First-principles data

We ran HSE06+D3(BJ) on HfSe3 (P2_1/m) (+0.75% strain applied along the [010] axis) and found that its theoretical E_g (direct) is 1.088 eV, its E(ε) − E(0) is 0.508 meV/atom and its uniaxial stress (+ tensile, − compressive) is 1.011 GPa. When NbZn2Ga (P4/mmm) is calculated with DFT-LDA, the DOS within ~0.2 eV of E_F is 0.218 states/eV per atom and the avg. Fermi velocity v_F is 7.318 10⁵ m/s. We ran DFT-LDA on TiMo2 (Cmme) and found that its theoretical band-gap energy is 0.00 eV. We ran HSEsol on LaIrZn (P-6m2) and found that its lowest optical-branch frequency at the BZ center (negative for an imaginary mode) is 66.69 cm-1. When HfSnTe4 (I-4) is calculated with DFT (PBEsol), the B_0 is 15 GPa. When ordered In2.5Ga0.5NPAs (P1) is calculated with r2SCAN meta-GGA, the DOS within ~0.4 eV of E_F is 0.046 states/eV per atom, the Γ-point frequency of the computational cell's topmost phonon branch is 512.8 cm-1 and the mixing energy relative to Ga3NPAs and In3NPAs in the Cm structure is 33.17 meV/atom. We ran DFT (PBEsol) on Sc2Se2Te (Immm) (at 2 GPa) and found that its volume per atom is 24.7 Å³/atom. When MgCN2 (R-3m) ((0001) in-plane biaxial strain of -1%) is calculated with MVS, the theoretical band-gap energy is 4.50 eV.